compound	space group	case	method	remark	isotropic ¹⁴N hyperfine coupling a [MHz]	axial ¹⁴N hyperfine coupling b (A∥ = a + 2b) [MHz]	quadrupole coupling eQVzz/h of ¹⁴N [MHz]	field-gradient asymmetry η	net spin on the atom (in its Voronoi cell) [electrons]	net s spin on the atom (in its PAW sphere) [electrons]
beta-Si3N4	P63/m	Ge on Si's site next to interstitial H, charge 0, spin 1/2, about Cs symmetry, nucleus: N with 2 Si at 1.72 to 1.73 Å and 1 Ge at 1.88 Å, 1.88 Å from the atom with the most spin, mean of 2 alike	HSE06 hybrid DFT	this charge is never the stable one	10.5	4.19	-2.41	0.66	0.076	0.004
wurtzite GaN	P63mc	Sn on Ga's site next to a vacancy of Ga, charge -1, spin 1/2, about C1 symmetry, nucleus: N with 3 Ga at 1.92 to 1.93 Å, with the most spin	HSE06 hybrid DFT	-	38.2	39.1	4.19	0.02	0.860	0.024